We ran r2SCAN+rVV10 on Na2TeBr6 in R-3 and found that its r.m.s. amplitude of thermal vibration of Na along the c-axis at T = 298 K is 0.250 angstrom, its square root of the mean-square displacement (MSD) of Na along an axis normal to c at 298 K is 0.168 angstrom, its r.m.s. amplitude of thermal vibration of Te along the c-axis at T = 298 K is 0.146 angstrom, its square root of the mean-square displacement (MSD) of Te along an axis normal to c at 298 K is 0.139 angstrom, its r.m.s. amplitude of thermal vibration of Br along the c-axis at T = 298 K is 0.169 angstrom and its square root of the mean-square displacement (MSD) of Br along an axis normal to c at 298 K is 0.174 angstrom.

When rhombohedral AuRhF6 in R-3 is calculated with r2SCAN and HSE06, the maximum polar LO phonon wavenumber is 554 1/cm.

When cubic CsVN2 in Fd-3m (T = 300 K) is calculated with DFT-r2SCAN, the median MFP of heat-carrying phonons is 5.6 nm, the κ-weighted median phonon speed is 5.0 km s⁻¹ and the median relaxation time τ of the heat carriers is 0.93 ps.

We ran DFT-r2SCAN on K5ScO4 in Pmmn and found that its O a-axis RMS displacement at 298 K is 0.134 angstrom, its u_rms(O) along b at 298 K is 0.129 angstrom and its r.m.s. amplitude of thermal vibration of O along the c-axis at T = 298 K is 0.127 angstrom.

When minyulite (KAl2(PO4)2F·4H2O) is calculated with r2SCAN+rVV10 (remark: without LO-TO splitting), the maximum zone-center phonon frequency (no LO-TO splitting) is 3452 1/cm.

When hexagonal NaHg2O2I in P6222 (T = 300 K) is calculated with DFT-r2SCAN, the median MFP of heat-carrying phonons is 16 nm, the κ-weighted median phonon speed is 1.5 km s⁻¹ and the median relaxation time τ of the heat carriers is 10 ps.

We ran r2SCAN+U on Mn3Cr3O8 in C2/m (at 600 K) and found that its lattice contribution to the thermal conductivity parallel to a is 9.4 W/mK, its b-axis lattice thermal conductivity is 9.8 W/mK and its lattice thermal conductivity along the c axis is 10 W/mK.

We ran r2SCAN+rVV10 and r2SCAN on BeSnSb2 in I-42d and found that its average high-frequency dielectric constant ε∞ is 13.98.

When rhombohedral RhSiTe3 in R-3 (T = 300 K) is calculated with r2SCAN+rVV10, the κ_lat is 15 W/mK, the lattice thermal conductivity without isotope scattering is 15 W/mK, the lattice thermal conductivity κL for 100 nm grains is 6.1 W/mK, the thermal diffusivity α (lattice only) is 10 mm²/s, the CV is 1.46 MJ/(m³ K) and the heat-capacity-weighted relative anharmonic linewidth (% of phonon frequency) is 0.51.

When Bi2NiMnO6 in P21/c is calculated with r2SCAN+U and HSE06, the wavenumber of the most intense infrared band is 411 1/cm, the intensity of the strongest IR band is 1339 km/mol, the combined IR intensity of all vibrational modes is 11193 km/mol and the maximum polar LO phonon wavenumber is 628 1/cm.

We ran HSE06 with spin–orbit coupling on electrons in RbAu(SO4)2 in P-1 (remark: The electrons are so heavy that they may hop rather than move in bands, which the calculation assumes) and found that its maximum PF/τ at 300 K is 5.1 ×10¹⁰ W/(m K² s), its maximum PF/τ at 600 K is 3.8 ×10¹⁰ W/(m K² s) and its maximum PF/τ at 900 K is 2.8 ×10¹⁰ W/(m K² s).

We ran r2SCAN+rVV10 and r2SCAN on AsOF in P21 (remark: signs depend on the cell's orientation) and found that its e34 component of the piezoelectric stress tensor is -0.35 C/m² and its e36 component of the piezoelectric stress tensor is 0.12 C/m².

We ran DFT-r2SCAN on cubic MnCoRhGe in F-43m and found that its F_vib(50 K) is 35 meV/atom, its F_vib(100 K) is 33 meV/atom, its F_vib(200 K) is 18 meV/atom, its F_vib(298 K) is -7 meV/atom, its F_vib(600 K) is -127 meV/atom and its F_vib(1000 K) is -346 meV/atom.

When tetragonal NdBi2O4Br in P4/mmm (T = 300 K) is calculated with DFT-r2SCAN, the lattice contribution to the thermal conductivity parallel to a is 8.6 W/mK, the b-axis lattice thermal conductivity is 8.6 W/mK and the lattice thermal conductivity along the c axis is 1.3 W/mK.

We ran HSE06 with spin–orbit coupling on positive charge carriers (holes) in orthorhombic Ba5As2O2 in Ima2 and found that its absolute Seebeck coefficient S(T = 300 K) at doping level N = 1e+18 cm⁻³ is 603 uV/K, its absolute Seebeck coefficient S(T = 300 K) at doping level N = 1e+19 cm⁻³ is 405 uV/K, its absolute Seebeck coefficient S(T = 300 K) at doping level N = 1e+20 cm⁻³ is 211 uV/K and its absolute Seebeck coefficient S(T = 300 K) at doping level N = 1e+21 cm⁻³ is 43 uV/K.

We ran PBEsol+U on tetragonal MnSnRuO6 in P42nm and found that its high-frequency relative permittivity is 8.92, its phonon contribution to the static permittivity is 9.27, its refractive index is 2.99, its optical birefringence is 0.275, its sub-bandgap reflectance is 0.248 and its electronic polarizability volume is 16.6 Å³ per formula unit.